r2SCAN+rVV10 gives the reaction Si2H6(g) → SiH3* + SiH3* (dissociative adsorption) at the two atoms of one dimer (bare As and bare As) on clean GaAs(001)-β2(2×4) (the dimer is a top one, 2.55 nm² cell) a TS bond distance Si-As, shorter of the two bonds formed in the reaction of 2.38 angstrom, a distance between Si and As at the transition state, the longer of two bonds the reaction forms of 2.85 angstrom, a TS bond length of the Si–Si bond that is cleaved of 2.92 angstrom and a lower bound on the TS imaginary frequency of 155 cm^-1.
rev-vdW-DF2 gives an interstitial C atom beneath the ScSi(010) surface with Sc termination (axes c < a < b, 1.7 C atoms/nm², most stable site within 2.15 Å below the surface) (remark: a host atom moved far off its site) a height h of C above the top atoms of the bare surface of -0.95 angstrom, a shortest C–Si distance of 2.02 angstrom and a Bader effective charge of C of -2.16 e.
r2SCAN+rVV10 predicts that the band of the Hf-O stretch of OH bonded to two Hf (mixed with the bend of OH bonded to two Hf; one mode per cell) at the reacting site after the step (O)2HfCl2* + H2O → (O)2HfCl(OH)* + HCl (earlier: HfCl4 binds at O-H and loses Cl as HCl, then the grafted group loses Cl as HCl to another O-H) on hydroxylated m-HfO2(-111) surface (OH coverage: 2.3 nm⁻² terminal, 2.3 nm⁻² bridging) (1.3 nm² supercell) (remark: not checked against measurements; the product may have lower forms) has an IR band intensity per simulation cell (electric field along the surface normal) of 76 km/mol.
r2SCAN+rVV10 on rev-vdW-DF2 geometries predicts that an ordered monolayer of the phosphonic acid C11H25O4P (R-PO(OH)2 → RPO3H* + ½ H2, R = 11-hydroxyundecyl) on (111) face of bare platinum (surface density 5 molecules per nm², 1 in each cell) (remark: not checked against measurements; includes a rearrangement of the surface) has a per-molecule reaction energy ΔEr (from the uncoated surface and gaseous reactant, ΔEr < 0 favorable) of -2.03 eV.
r2SCAN+rVV10 predicts that a coherent, periodic (001) multilayer of perovskite-phase BaTiO3 and BaSnO3 (1:1 layering, zero stress, Amm2) (remark: not checked against measurements) has a calculated Eg of 2.88 eV.
r2SCAN + one-dimensional multiphonon theory with HSE06 coupling predicts that S on O's site next to interstitial H in alpha-quartz SiO2 (space group P3221) (net spin 1 μB at charge 0 and 0 μB at charge -1, in a metastable form at charge -1) (remark: one charge is never the lowest (negative U); one vibration describes it poorly; near or past the s-wave limit, so it only shows fast capture; such values missed their lab check badly, and real capture can be far faster) has an electron trapping cross-section at 300 K, direct multiphonon mechanism, trap charge 0 before capture of 2.3e-13 cm².
RPBE//rev-vdW-DF2 predicts that the Si2Cl6* → SiCl2SiCl3* + Cl* elementary reaction on Si-terminated CoSi2 ((111) facet) with an Cl precoverage of 8.1 per nm² (1.12 nm² surface supercell) (remark: the saddle has no imaginary mode on a rigid slab; the surface itself rearranges; the layer rearranges into a higher form than its reference, and a lower one may exist; the saddle is mainly another motion than the bond's breaking) has a transition-state energy referenced to the vapour-phase reactant of 5.64 eV and a change in transition-state energy from the clean surface, with both energies relative to the gas of 3.94 eV.
r2SCAN+rVV10 predicts that InMe3 adsorbed on fluorinated bixbyite Y2O3(111), with 9.3 F per nm² (coverage 0.52 per nm², intact) (remark: one of several forms of this termination) has a surface deformation energy of 0.18 eV, a deformation energy of the adsorbate of 0.21 eV, a ΔE_int of the deformed adsorbate and slab of -1.80 eV and a nonlocal correlation contribution to the adsorption energy (dispersion) of -0.39 eV.
PBEsol on rescaled r2SCAN geometries gives brittle cleavage parallel to the (100) crystallographic plane of cubic Cu3Pd (space group Pm-3m) (L12, cleavage-plane spacing 1.84 Å, Cu-terminated on one side and Cu+Pd-terminated on the other) (remark: not checked against measurements) a work of cleavage into two relaxed (1×1) surfaces of 3.72 J/m², a rigid decohesion energy (sum over both surfaces, no relaxation) of 3.76 J/m² and a σ_max of the rigid traction–separation curve (estimated at the r²SCAN peak position) of 25.7 GPa.
r2SCAN+rVV10 gives polar Pca2₁ Hf0.25Zr0.75O2 containing Sr on 6.25% of cation sites together with compensating O-site vacancies on 3.12% of O sites (stress-free, single Zr23Hf7Sr2O62 special quasirandom structure, collective polarization reversal through the Pbcm intermediate with oxygen crossing the cation planes) an average relative displacement of anions and cations on polarization reversal of 0.682 angstrom and an effective charge of an anion over its travel of -2.01 e.
RPBE//rev-vdW-DF2 predicts that SiN(CH3)2* dissociation into N(CH3)2* and Si* on the Si/Ti-terminated Ti5Si3(0001) surface (remark: not checked against measurements; the program warned about an electronic state) has an energy change of the surface reaction, each species adsorbed on its own of 0.00 eV.
transition-state theory with Eckart tunneling on ωB97M-V//ωB97X-D3(BJ) predicts that the gas-phase ligand exchange Ti(CH3)2Cl2 + Al(CH3)3 → Ti(CH3)3Cl + Al(CH3)2Cl (remark: not checked against measurements; a lower saddle may exist; overstated, as the saddle lies below the reactants) has a log₁₀ of the second-order rate constant (cm³ molecule⁻¹ s⁻¹) in the infinite-pressure limit at 100 °C of -12.1, a log₁₀ of the second-order rate constant (cm³ molecule⁻¹ s⁻¹) in the infinite-pressure limit at 200 °C of -12.7, a log₁₀ of the second-order rate constant (cm³ molecule⁻¹ s⁻¹) in the infinite-pressure limit at 300 °C of -13.1 and a log₁₀ of the second-order rate constant (cm³ molecule⁻¹ s⁻¹) in the infinite-pressure limit at 400 °C of -13.3.
r2SCAN on HSE06 geometries predicts that interstitial Co in diamond-cubic Ge (space group Fd-3m) (at the measured lattice, charge +1, spin 1, about Td symmetry) has a sum of Co atomic spin populations of 1.79 electrons and a sum of Ge atomic spin populations of 0.21 electrons.
r2SCAN with semicore states predicts that a Ga atom (bonded to 4 O at 1.82 to 1.87 Å) (the lower in coupling of 2 such) in amorphous Ga2O3 (melt-quench model no. 5, without defects) (remark: such values missed their lab check; a learned potential made the glass) has a C_Q(⁷¹Ga) of 8.8 MHz.
PBEsol with a finer k-mesh on r2SCAN+rVV10 geometries gives ferroelectric t-PbTiO3(001) (P4mm) between (001)-oriented iridium plates with no voltage across them (16 cation planes thick, ending in TiO2 below and PbO above, fcc Ir strained to fit the film, abrupt single-domain model, polarized toward the top interface) (remark: the same calculation in HSE06 missed its lab check) an EC − EF at the interface that the polarisation points away from of 0.55 eV, a Φn (P pointing toward the interface) of 0.82 eV, a Schottky barrier for holes ΦBp (P away from the contact) of 1.17 eV and a hole barrier Φh at the interface with positive bound polarization charge of 0.89 eV.
HISS predicts that substitutional aluminum on the tin site in rutile SnO2 (total magnetization (μB): 2 for q = +1, 1 for q = 0) has a generalised configuration coordinate offset ΔQ between the +1 and 0 charge states of 3.32 amu^½ Å and a largest atomic displacement between the +1 and 0 charge states of 0.20 angstrom.
LC-ωPBE-D3(BJ)/SMD//B3LYP-D4 predicts that Si-C bond oxidation of SiF3-CH2SiH3 (cluster model for SiC or SiCO) by aqueous peroxyacetic acid (3 extra explicit H2O, [etchant] = 1 M, multistep oxidation, not the lowest path found) (remark: this method missed its lab check) has an activation free energy at 25 °C (largest rise from the reactants or any earlier minimum) of 152.7 kJ mol⁻¹.
r2SCAN gives an O atom (bonded to 2 Ga and 2 Zn; 3.50 Å from the defect) at an O vacancy holding two H (charge +2; as one H on metal and a hydroxyl; the missing O was bonded to 2 Ga and 1 Zn; nearest metals Ga at 1.7 Å, Ga at 1.9 Å, Zn at 2.3 Å, Zn at 2.7 Å and Ga at 3.4 Å) in amorphous gallium-zinc oxide (1:1 Ga:Zn) (remark: such values missed their lab check; a learned potential made the glass) a ¹⁷O quadrupole coupling constant (C_Q) of -2.94 MHz and an asymmetry parameter of the nuclear quadrupole interaction of 0.46.
HSE06 gives a molybdenum interstitial defect in monoclinic Al7BN8 (space group Cm) (atomically ordered alloy) (remark: a lower state may be missing; this method missed its lab check) a maximum stable charge state, q_max of 5 e.
LC-ωPBE-D3(BJ)/SMD//B3LYP-D4 gives hydrolytic Si–O scission aided by H3PO4(aq) in the Si(CH3)3-OH cluster representing a low-k SiCOH dielectric (3 additional explicit H₂O, etchant at 1 mol L⁻¹, alternative pathway (direct, no adduct) rather than the lowest found) (remark: this method missed its lab check) an activation free energy at 25 °C (largest rise from the reactants or any earlier minimum) of 81.8 kJ mol⁻¹.
LDA predicts that antipolar orthorhombic (Pbca) HfO2 with Sn on 6.25% of the cation sites (clamped to the polar phase's (001) plane at -2% biaxial strain, in its own lowest orientation, one quasi-random Hf30Sn2O64 cell) (remark: not checked against measurements) has an energy difference from the polar Pca2_1 film, E − E_film(Pca2_1) of -47.3 meV per formula unit.
RPBE gives one adsorbed B atom on an Ti(0001) substrate (remark: the same calculation in r2SCAN+rVV10 missed its lab check on barriers; the adatom is metastable, as it's lower once it enters or rearranges the surface) an activation energy for adatom hopping along the easiest direction of 0.234 eV.
G0W0 from r2SCAN + r2SCAN relaxation energies predicts that substitutional iridium on the aluminum site in cubic InAl3As4 (space group P-43m) (atomically ordered alloy) (remark: spin-orbit coupling matters here, and is left out; less sure for a partly filled d or f shell; a doubtful quasiparticle; not converged with the cell's size; not checked against measurements) has a donor level (0/1+) above Ev of 0.83 eV.
r2SCAN-D4/SMD//B3LYP-D4 with no outer waters gives the aqueous half-reaction [WOF4(OH)]⁻ + H⁺ + e⁻ → [WOF4(H2O)]⁻ (remark: the same calculation in ωB97M-V/SMD missed its lab check; the method's mean absolute error on like measurements is 0.26 V) a standard reduction potential E° versus the standard hydrogen electrode of -0.69 V.